Calculated properties

We ran HSE06 on Mo on C's site in C (Fd-3m) (charge +1, spin 1/2, about C2v symmetry, nucleus: C with 4 C at 1.50 to 1.56 Å, 2.63 Å from the atom with the most spin, mean of 4 alike) and found that its isotropic ¹³C hyperfine coupling a is 25.5 MHz, its axial ¹³C hyperfine coupling b (A∥ = a + 2b) is 2.22 MHz, its net spin on the atom (in its Voronoi cell) is 0.016 electrons, its net s spin on the atom (in its PAW sphere) is 0.004 electrons and its net p spin on the atom (in its PAW sphere) is 0.009 electrons. We ran PBEsol on HSE06 geometries on interstitial Ir in 4H-SiC (P63mc) (4H polytype, charge +2, spin 1/2, about Cs symmetry, nucleus: C with 4 Si at 1.87 to 1.98 Å and 1 Ir at 2.36 Å, 2.36 Å from the atom with the most spin) (remark: this charge is never the stable one; sensitive to the k-mesh) and found that its isotropic ¹³C hyperfine coupling a is 28.0 MHz, its axial ¹³C hyperfine coupling b (A∥ = a + 2b) is 9.16 MHz and its net spin on the atom (in its Voronoi cell) is 0.104 electrons.